Computed values

- a-SiO2 (4.1 OH/nm²), reaction O-H* + Ru(tmm)(CO)3 → O-Ru(CO)3(tmm·H)* (Ru(tmm)(CO)3 = tricarbonyl(trimethylenemethane)ruthenium) at a full inhibitor layer of tris(dimethylamino)(methyl)silane (bound by SiMe(NMe2)3 + H* → SiC5H15N2* + C2H7N; 1.4 per nm²), 1.45 nm² cell, gas at 10 Pa: transition-state theory on optB88-vdW//r2SCAN+rVV10 (remark: not checked against measurements; from a constrained structure, not a true saddle; one patch of a glass that a learned potential made; the slab has a lower form; with estimated vibrations) Arrhenius parameter Ea for the rate constant from the adsorbed state at 250 °C 1.32 eV, log10 of the forward rate constant from the adsorbed state (s⁻¹) at 250 °C -0.8, log10 of the rate constant of the reverse reaction in s⁻¹ at 250 °C 3.7, log10 of the gross forward rate per site in s⁻¹ at 250 °C, not corrected for the reverse reaction -7.1
- clean (111) facet of Cu, reaction HfCp(NMe2)3 → C11H22HfN3* + H* (by C-H scission; HfCp(NMe2)3 = (cyclopentadienyl)tris(dimethylamido)hafnium) at a full inhibitor layer of 1-hexyne (bound by BuCCH → C6H9* + ½ H2; 6.1 per nm²), 1.48 nm² cell, gas at 10 Pa: transition-state theory on optB88-vdW//r2SCAN+rVV10 (remark: not checked against measurements; a surface atom is drawn up, over an unknown barrier; from a constrained structure, not a true saddle; with estimated vibrations) Arrhenius parameter Ea for the rate constant from the adsorbed state at 250 °C 4.55 eV, log10 of the forward rate constant from the adsorbed state (s⁻¹) at 250 °C -31.1, log10 of the reactive sticking coefficient at 250 °C -45.0
- a-WO3 surface (4.1 OH nm⁻²) representing the native oxide of tungsten, reaction O-H* + hexyne → O-(hexyne·H)* (hexyne = 3-hexyne), 1.46 nm² cell, gas at 10 Pa: transition-state theory on optB88-vdW//r2SCAN+rVV10 (remark: r2SCAN+rVV10 missed its lab check on sticking probabilities; one patch of a glass that a learned potential made) Arrhenius parameter Ea for the rate constant from the adsorbed state at 250 °C 0.90 eV, log10 of the forward rate constant from the adsorbed state (s⁻¹) at 250 °C 3.5, log10 of the rate constant of the reverse reaction in s⁻¹ at 250 °C -2.2, log10 of the gross forward rate per site in s⁻¹ at 250 °C, not corrected for the reverse reaction -0.1
- amorphous Si3N4 with 4.3×10¹⁴ cm⁻² NH2 and 4.3×10¹⁴ cm⁻² NH, reaction [C2HN3]H* + RuO4 → [C2HN3]ORuO2(OH)* at a full inhibitor layer of 1,2,4-triazole (bound by triazole + NH2* → C2H2N3* + NH3; 3.4 per nm²), 1.16 nm² cell, gas at 10 Pa: transition-state theory on HSE06-D3(BJ)//r2SCAN+rVV10 (remark: not checked against measurements; its edge-sharing tetrahedra may be unusually reactive; one patch of a glass that a learned potential made; the slab has a lower form; with estimated vibrations) Arrhenius parameter Ea for the rate constant from the adsorbed state at 250 °C 1.17 eV, log10 of the forward rate constant from the adsorbed state (s⁻¹) at 250 °C 0.4, log10 of the rate constant of the reverse reaction in s⁻¹ at 250 °C -16.7, log10 of the reactive sticking coefficient at 250 °C -9.9
- amorphous Ta2O5 with 4.7 OH per nm², reaction C3H9OSi* + H2O → C3H10OSi + OH* at a full inhibitor layer of (dimethylamino)trimethylsilane (bound by SiMe3(NMe2) + H* → SiC3H9* + C2H7N; 3.9 per nm²), 1.27 nm² cell, gas at 10 Pa: transition-state theory on HSE06-D3(BJ)//r2SCAN+rVV10 (remark: r2SCAN+rVV10 missed its lab check on layers' densities and losses; one patch of a glass that a learned potential made; the slab has a lower form) Arrhenius parameter Ea for the rate constant from the adsorbed state at 250 °C 0.82 eV, log10 of the forward rate constant from the adsorbed state (s⁻¹) at 250 °C 5.4, log10 of the rate constant of the reverse reaction in s⁻¹ at 250 °C 8.5, Arrhenius activation energy for desorption of the gaseous product at 250 °C 0.91 eV, 250 °C desorption rate constant of the gaseous product, as log10(k/s⁻¹) 10.8, log10 of the reactive sticking coefficient at 250 °C -5.7
- hydroxylated m-ZrO2(-111) slab carrying 4.5 bridging OH per nm², reaction C3H9OSi* + H2O → C3H10OSi + OH* at a full inhibitor layer of (dimethylamino)trimethylsilane (bound by SiMe3(NMe2) + H* → SiC3H9* + C2H7N; 3.0 per nm²), 1.33 nm² cell, gas at 10 Pa: transition-state theory on rev-vdW-DF2//r2SCAN+rVV10 (remark: r2SCAN+rVV10 missed its lab check on layers' densities and losses; a higher saddle may lie on the way) Arrhenius parameter Ea for the rate constant from the adsorbed state at 250 °C 0.75 eV, log10 of the forward rate constant from the adsorbed state (s⁻¹) at 250 °C 5.0, log10 of the rate constant of the reverse reaction in s⁻¹ at 250 °C 11.8, log10 of the reactive sticking coefficient at 250 °C -6.0
- a-HfO2 (6.7 OH/nm²), reaction O-H* + Ru(EtCp)2 → O-Ru(EtCp)* + EtCpH (Ru(EtCp)2 = bis(ethylcyclopentadienyl)ruthenium) at a full inhibitor layer of trimethoxy(propyl)silane (bound by Si(nPr)(OMe)3 + H* → SiC5H13O2* + CH4O; 2.5 per nm²), less one molecule per cell,, 1.19 nm² cell, gas at 10 Pa: transition-state theory on rev-vdW-DF2//r2SCAN+rVV10 (remark: not checked against measurements; a surface atom is drawn up, over an unknown barrier; an unconfirmed saddle; one patch of a glass that a learned potential made; with estimated vibrations) Arrhenius parameter Ea for the rate constant from the adsorbed state at 250 °C 3.08 eV, log10 of the forward rate constant from the adsorbed state (s⁻¹) at 250 °C -17.2, log10 of the rate constant of the reverse reaction in s⁻¹ at 250 °C 7.5, log10 of the reactive sticking coefficient at 250 °C -28.7
- (0001) surface of wurtzite CoO bearing 5.7 bridging OH groups per square nanometre, representing cobalt native oxide, reaction OH* + aniline → NHPh* + H2O, 1.40 nm² cell, gas at 10 Pa: transition-state theory on optB88-vdW//r2SCAN+rVV10 (remark: r2SCAN+rVV10 missed its lab check on sticking probabilities; includes a rearrangement of the surface; this method nearly closes the oxide's gap) Arrhenius parameter Ea for the rate constant from the adsorbed state at 250 °C 0.65 eV, log10 of the forward rate constant from the adsorbed state (s⁻¹) at 250 °C 6.4
- amorphous TiO2 with 4.1 OH per nm², reaction O-H* + MoCl5 → O-MoCl4* + HCl at a full inhibitor layer of 3-hexyne (bound by hexyne + H* → C6H11*; 2.7 per nm²), 1.46 nm² cell, gas at 10 Pa: transition-state theory on optB88-vdW//r2SCAN+rVV10 (remark: not checked against measurements; from a constrained structure, not a true saddle; one patch of a glass that a learned potential made; with estimated vibrations) Arrhenius parameter Ea for the rate constant from the adsorbed state at 400 °C 0.86 eV, log10 of the forward rate constant from the adsorbed state (s⁻¹) at 400 °C 6.7, log10 of the reactive sticking coefficient at 400 °C -5.0
- clean (0001) facet of Ru, reaction Ti(NMe2)4 → C8H23N4Ti* + H* (by C-H scission; Ti(NMe2)4 = tetrakis(dimethylamido)titanium) at a full inhibitor layer of (dimethylamino)trimethylsilane (bound by SiMe3(NMe2) → SiC5H14N* + ½ H2; 1.9 per nm²), 1.57 nm² cell, gas at 10 Pa: transition-state theory on optB88-vdW//r2SCAN+rVV10 (remark: not checked against measurements; the inhibitors move aside, over an unknown barrier; with estimated vibrations) Arrhenius parameter Ea for the rate constant from the adsorbed state at 250 °C 1.26 eV, log10 of the forward rate constant from the adsorbed state (s⁻¹) at 250 °C -4.0, log10 of the rate constant of the reverse reaction in s⁻¹ at 250 °C 7.8, log10 of the reactive sticking coefficient at 250 °C -15.9
- a-Al2O3 (7.2 OH/nm²), reaction [C6H6N]* + MoOF4 → F* + [C6H6N]MoOF3 at a full inhibitor layer of aniline (bound by aniline + OH* → C6H6N* + H2O; 4.5 per nm²), less one molecule per cell,, 1.11 nm² cell, gas at 10 Pa: transition-state theory on r2SCAN+rVV10 (remark: not checked against measurements; from a constrained structure, not a true saddle; one patch of a glass that a learned potential made; the slab has a lower form; with estimated vibrations) Arrhenius parameter Ea for the rate constant from the adsorbed state at 400 °C 1.02 eV, log10 of the prefactor of the reaction from the adsorbed state in s⁻¹ at 400 °C 13.2, log10 of the forward rate constant from the adsorbed state (s⁻¹) at 400 °C 5.6, log10 of the reactive sticking coefficient at 400 °C -3.9
- clean (110) facet of W, reaction HfCp(NMe2)3 → C11H22HfN3* + H* (by C-H scission; HfCp(NMe2)3 = (cyclopentadienyl)tris(dimethylamido)hafnium) at a full inhibitor layer of hexanethiol (bound by HexSH → C6H13S* + ½ H2; 6.1 per nm²), less one molecule per cell,, 1.48 nm² cell, gas at 10 Pa: transition-state theory on r2SCAN+rVV10 (remark: not checked against measurements; from a constrained structure, not a true saddle; the inhibitors move aside, over an unknown barrier; the reference layer relaxed to a lower form; with estimated vibrations) Arrhenius parameter Ea for the rate constant from the adsorbed state at 250 °C 5.45 eV, log10 of the prefactor of the reaction from the adsorbed state in s⁻¹ at 250 °C 8.2, log10 of the forward rate constant from the adsorbed state (s⁻¹) at 250 °C -44.3, log10 of the reactive sticking coefficient at 250 °C -57.1
- bare Mo(110), reaction Ru(EtCp)2 → C14H17Ru* + H* (by C-H scission; Ru(EtCp)2 = bis(ethylcyclopentadienyl)ruthenium) at a full inhibitor layer of butanal (bound by butanal → C4H7O* + ½ H2; 5.9 per nm²), less one molecule per cell,, 1.54 nm² cell, gas at 10 Pa: transition-state theory on rev-vdW-DF2//r2SCAN+rVV10 (remark: not checked against measurements; with estimated vibrations) Arrhenius parameter Ea for the rate constant from the adsorbed state at 250 °C 1.71 eV, log10 of the forward rate constant from the adsorbed state (s⁻¹) at 250 °C -3.6, log10 of the rate constant of the reverse reaction in s⁻¹ at 250 °C 6.0, log10 of the reactive sticking coefficient at 250 °C -17.1
- bare TiN(100) slab, reaction Ru(tmm)(CO)3 → Ru(tmm)(CO)2* + CO* (Ru(tmm)(CO)3 = tricarbonyl(trimethylenemethane)ruthenium), 1.16 nm² cell, gas at 10 Pa: transition-state theory on r2SCAN+rVV10 (remark: this method missed its lab check on sticking probabilities) Arrhenius parameter Ea for the rate constant from the adsorbed state at 250 °C 0.74 eV, log10 of the prefactor of the reaction from the adsorbed state in s⁻¹ at 250 °C 13.1, log10 of the forward rate constant from the adsorbed state (s⁻¹) at 250 °C 6.0, log10 of the rate constant of the reverse reaction in s⁻¹ at 250 °C 4.4, log10 of the gross forward rate per site in s⁻¹ at 250 °C, not corrected for the reverse reaction 4.1
- chlorine-passivated Si0.5Ge0.5(100)-(2×1) surface with a single Cl on every dimer atom, reaction Cl* + AsH3 → AsH2* + HCl, 1.22 nm² cell, gas at 10 Pa: transition-state theory on ωB97M-V//r2SCAN+rVV10 (remark: r2SCAN+rVV10 missed its lab check on sticking probabilities; one random arrangement of the alloy) Arrhenius parameter Ea for the rate constant from the adsorbed state at 250 °C 1.09 eV, log10 of the forward rate constant from the adsorbed state (s⁻¹) at 250 °C 0.4, log10 of the rate constant of the reverse reaction in s⁻¹ at 250 °C 6.0, log10 of the reactive sticking coefficient at 250 °C -12.8
- clean (111) facet of Pt, reaction Hf(NMe2)4 → C8H23HfN4* + H* (by C-H scission; Hf(NMe2)4 = tetrakis(dimethylamido)hafnium) at a full inhibitor layer of bis(dimethylamino)dimethylsilane (bound by SiMe2(NMe2)2 → SiC6H17N2* + ½ H2; 1.2 per nm²), less one molecule per cell,, 1.67 nm² cell, gas at 10 Pa: transition-state theory on optB88-vdW//r2SCAN+rVV10 (remark: not checked against measurements; with estimated vibrations) Arrhenius parameter Ea for the rate constant from the adsorbed state at 250 °C 1.09 eV, log10 of the forward rate constant from the adsorbed state (s⁻¹) at 250 °C 2.6, log10 of the rate constant of the reverse reaction in s⁻¹ at 250 °C 2.1, log10 of the reactive sticking coefficient at 250 °C 0.0